Calculated properties

- PrAlH₆ (praseodymium aluminum hydride) (R3̄m, No. 166): DFT (r2SCAN) (remark: has imaginary modes) most imaginary phonon frequency -137 cm-1, highest phonon frequency 1713 cm-1
- tavorite LiFe(SO4)F (P-1): r²SCAN+U volume 11.4 Å³ per atom
- BiSc₃S₆ (bismuth scandium sulfide) (P2₁/m, No. 11), at 300 kelvin: DFT (r2SCAN) median free path (heat carriers) 5.3 nm, median speed (heat carriers) 1.9 km/s, median lifetime (heat carriers) 2.8 ps
- Zr₃TiN₄ (zirconium titanium nitride) (R3̄m, No. 166): DFT (r2SCAN) highest mode slope 3.4 cm-1/GPa, highest mode Gruneisen parameter 1.71, least Gruneisen parameter of modes from 50 cm-1 1.45, bulk modulus 265 GPa
- A15 RhV₃: DFT (r2SCAN) rms displacement along one axis at 0 K (V) 0.039 Å, rms displacement along one axis at 0 K (Rh) 0.032 Å
- TlPrTe2 (R-3m), electrons: r²SCAN + SOC (remark: The undoped crystal's own electrons and holes change the coefficient by 10 μV/K or more up to 10¹⁸ per cm³ at 600 K and up to 10¹⁹ at 900 K, and the second set's often at heavier doping and lower temperature too. Those values hang on the gap, and on giving electrons and holes the same relaxation time. r2SCAN usually makes a gap too narrow. In the DFT code and without spin-orbit coupling, HSE06 gives these bands a gap of 0.95 eV) Seebeck coefficient at 600 K (doping 1e+18 per cm³) -657 μV/K, Seebeck coefficient at 600 K (doping 1e+19 per cm³) -477 μV/K, Seebeck coefficient at 600 K (doping 1e+20 per cm³) -282 μV/K, Seebeck coefficient at 600 K (doping 1e+21 per cm³) -105 μV/K
- BaO2 (C2/c), holes: HSE06 + SOC Seebeck coefficient at 600 K (doping 1e+18 per cm³) 846 μV/K, Seebeck coefficient at 600 K (doping 1e+19 per cm³) 648 μV/K, Seebeck coefficient at 600 K (doping 1e+20 per cm³) 450 μV/K, Seebeck coefficient at 600 K (doping 1e+21 per cm³) 257 μV/K
- ZnSnAs₂ (zinc tin arsenide) (P4̄m2, No. 115): r²SCAN+rVV10 energy above hull 0.0 meV/atom, cohesive energy 3.06 eV/atom, density 5.56 g/cm³, formation energy with spin-orbit coupling -0.244 eV/atom [measured: ZnSnAs2 (I-42d): density = 5.53 g/cm³ (298 K, pycnometry), formation enthalpy = -58.6 kJ/mol]
- BaSiO₃ (barium metasilicate) (C2/c, No. 15), at 600 kelvin: DFT (r2SCAN) frequency below which heat is carried in 100 nm grains (50%) 49 cm-1, frequency below which heat is carried in 100 nm grains (90%) 220 cm-1
- BaYFe₂O₅ (barium yttrium iron oxide) (P4/mmm, No. 123): r²SCAN+U bulk modulus 142 GPa
- SrS₂O₇ (strontium disulfate) (P1̄, No. 2): hybrid DFT (HSE06) electronic permittivity 1.98, refractive index 1.41, birefringence 0.022, reflectance below the gap 0.029, electronic polarisability 11.1 Å³ per formula unit
- AlBBaO₄ (Cm, No. 8): DFT (r2SCAN) (remark: signs depend on the cell's orientation) electrons' part of the Pockels coefficient (r62) -0.83 pm/V, electrons' part of the Pockels coefficient (r42) -0.91 pm/V, electrons' part of the Pockels coefficient (r33) 1.51 pm/V, electrons' part of the Pockels coefficient (r11) 1.64 pm/V, electrons' part of the Pockels coefficient (r21) -0.83 pm/V, electrons' part of the Pockels coefficient (r23) -0.91 pm/V